{"compound": "TaMnSb", "space_group": "F-43m", "method": "r2SCAN", "largest atomic moment [μB]": 1.77, "magnetisation [T]": 0.21, "size of the spin polarisation at Fermi level [%]": 100, "lead of parallel spins over the best other order [meV per magnetic atom]": 125}
{"compound": "Re2N3 (010)", "space_group": "Cmcm", "method": "r2SCAN", "surface energy [J/m²]": 0.5}
{"compound": "BaTm63", "space_group": "Fm-3m", "method": "PBEsol", "volume [Å³ per atom]": 29}
{"compound": "Zr2Ge2PS", "space_group": "P4/nmm", "method": "r2SCAN", "bulk modulus [GPa]": 127}
{"compound": "Sb(BF4)F4 (010)", "space_group": "Cmcm", "method": "r2SCAN+rVV10", "surface energy [J/m²]": 0.1}
{"compound": "hexagonal gadolinia", "method": "r2SCAN", "largest atomic moment [μB]": 6.84, "magnetisation [T]": 0.00, "lead of parallel spins over the best other order [meV per magnetic atom]": -5}
{"compound": "In3AlSe4", "space_group": "I-42m", "method": "r2SCAN+rVV10", "density [g/cm³]": 5.39, "energy above competing phases [meV/atom]": 78, "cohesive energy [eV/atom]": 3.47}
{"compound": "ZrTiIn2Si3Te", "space_group": "Cmcm", "method": "r2SCAN+rVV10", "volume [Å³ per atom]": 20}
{"compound": "inverse spinel copper ferrite", "space_group": "Imma", "method": "r2SCAN", "largest atomic moment [μB]": 3.79, "magnetisation [T]": 0.16, "lead of parallel spins over the best other order [meV per magnetic atom]": -213, "experimental value": "CuFe2O4 (I41/amd): saturation magnetisation 0.17 T (298 K, slow-cooled)"}
{"compound": "Sr3Lu4O9", "space_group": "R3", "method": "r2SCAN", "density [g/cm³]": 7.49, "energy above competing phases [meV/atom]": 67, "cohesive energy [eV/atom]": 6.50}
{"compound": "Cd2O(SO4)", "space_group": "C2/c", "method": "r2SCAN", "bulk modulus [GPa]": 74}
{"compound": "Sr7Ru2O12", "space_group": "Pbam", "method": "PBEsol", "bulk modulus [GPa]": 101}
{"compound": "InGa2AsSe3", "space_group": "Pmm2", "method": "r2SCAN+rVV10", "density [g/cm³]": 5.19, "energy above competing phases [meV/atom]": 47, "cohesive energy [eV/atom]": 3.41}
{"compound": "K2Ca3Pt9P7 (0001)", "space_group": "P-6", "method": "r2SCAN+rVV10", "surface energy [J/m²]": 0.9}
{"compound": "Ta5Ni13Pd2", "space_group": "I4/m", "method": "r2SCAN", "density [g/cm³]": 12.53, "energy above competing phases [meV/atom]": 20, "cohesive energy [eV/atom]": 5.76, "states at Fermi level [per eV per atom]": 0.37}
{"compound": "potassium bismuthate (110)", "space_group": "Fd-3m", "method": "r2SCAN", "remark": "may be polar", "surface energy [J/m²]": 0.8}
{"compound": "Zr8Si2C7", "space_group": "P-3m1", "method": "r2SCAN", "density [g/cm³]": 6.14, "cohesive energy [eV/atom]": 7.27, "states at Fermi level [per eV per atom]": 0.231}
{"compound": "cadmium indium sulfide (311)", "space_group": "Fd-3m", "system": "slab: large", "method": "the study of adsorption in HSE06+D4 (starting from r2SCAN+rVV10's structures)", "adsorption energy of H by HSE06+D4 [eV]": -0.91}
{"compound": "Be2GaSi2N5", "space_group": "P21", "method": "r2SCAN", "density [g/cm³]": 3.98, "energy above competing phases [meV/atom]": 34, "cohesive energy [eV/atom]": 5.59}
{"compound": "Zr3Pt4 (10-10)", "space_group": "R-3", "method": "r2SCAN", "surface energy [J/m²]": 1.7}
{"compound": "Ti8ON4 (100)", "space_group": "P-4m2", "method": "r2SCAN", "surface energy [J/m²]": 1.7}
{"compound": "Ba4Sr4Ca4H5F19 (02-21)", "space_group": "P3m1", "method": "r2SCAN", "remark": "may be polar", "surface energy [J/m²]": 0.5}
{"compound": "Ti7Sn16TeO48", "space_group": "Cmmm", "method": "HSE06", "net moment [μB per atom]": 0.0}
{"compound": "Pb2Sb3O9Br", "space_group": "P-3", "system": "start: r²SCAN", "method": "GW (G0W0@r2SCAN)", "calculated band gap [eV]": 3.8}
{"compound": "Sc2InTe4", "space_group": "Cmcm", "method": "r2SCAN+rVV10", "net moment [μB per atom]": 0.0}
{"compound": "copper indium diselenide", "space_group": "P3m1", "method": "r2SCAN+rVV10", "energy of formation [eV per atom]": -0.4, "experimental value": "CuInSe2 (I-42d): formation enthalpy -200 kJ/mol"}
{"compound": "Mo3Au2N2 (0001)", "space_group": "P-3m1", "method": "the study of adsorption in HSE06+D4 (starting from r2SCAN's structures)", "adsorption energy of CO by HSE06+D4 [eV]": -0.61}
{"compound": "Pt3AgSn4 (10-11)", "space_group": "P-3m1", "method": "r2SCAN", "surface energy [J/m²]": 0.9}
{"compound": "InAsSe3", "space_group": "R-3", "method": "r2SCAN+rVV10", "net moment [μB per atom]": 0.0}
{"compound": "TaNi2Pd", "space_group": "P21/m", "method": "r2SCAN", "energy of formation [eV per atom]": -0.3}
{"compound": "Ti4Fe3Hg3", "space_group": "P4/mmm", "method": "r2SCAN", "energy of formation [eV per atom]": -0.1}
{"compound": "Co7Ni", "space_group": "P-6m2", "method": "r2SCAN", "shear modulus [GPa]": 96, "Young's modulus [GPa]": 253}